* AgBCd2Se4 (I-4): DFT-PBEsol elastic constant C33 81.47 GPa, elastic constant C44 25.28 GPa, highest zone-center phonon frequency of the computed cell 547.7 cm^-1, Poisson's ratio (Voigt–Reuss–Hill average) 0.358, polycrystalline longitudinal sound velocity 3.948 km s⁻¹, polycrystalline transverse sound velocity 1.855 km s⁻¹